Computed values

Within HSE06 ΔSCF on r2SCAN+rVV10 geometries, an O atom (in C5H10O2; bonded to H and C; donating an H bond to O) of reacted tBuCOOH (turned into C6H13O2 (with CH3 from the slab, on Si)) on amorphous SiO2 bearing 2.1 trimethylsiloxy (OSiMe3) groups and 2.1 OH per nm² (at a coverage of 0.69/nm²) (remark: its lab check passed, but had no case like this; one small patch, and a learned potential made the glass; the surface is metastable, as it has a lower form; other products may be lower) is found to have a core-level O 1s binding energy (from the vacuum level of the adsorbate-free surface, calibrated to one measured line) of 537.09 eV and a core-level O 1s binding-energy shift (relative to the substrate's own line) of -0.45 eV.